{"formula": "Si(100)-(2×1), with one H on each dimer atom", "case": "reaction Si-H* + ZrCl4 → Si-ZrCl3* + HCl (ligand exchange on a hydrogen-ended surface), 1.18 nm² cell", "xc": "ωB97M-V//r2SCAN+rVV10 with a CCSD(T) cluster correction", "remark": "not checked against measurements", "E_a from the adsorbed state [eV]": 1.76, "relative energy of the transition state (zero = separated reactants) [eV]": 1.17, "reverse activation energy from the adsorbed products [eV]": 0.26, "ΔE‡_overall, largest rise from any state to a subsequent one, desorption step included [eV]": 1.87}
{"formula": "α-cristobalite SiO2(101) with 4.9 F atoms per nm²", "case": "ligand transfer F* + SiCl3(CH3) → Cl* + SiFCl2(CH3), which hands Cl to a top Si atom (originally bonded to 3 O and 1 F), cell area 1.63 nm²", "xc": "rev-vdW-DF2//r2SCAN+rVV10", "remark": "r2SCAN+rVV10 missed its lab check on barriers", "E_a from the adsorbed state [eV]": 1.97, "apparent activation barrier relative to the separated reactants [eV]": 1.66, "reverse activation energy from the adsorbed products [eV]": 1.88, "max_(i<j) (E_j − E_i) along the reaction path, including desorption [eV]": 1.97}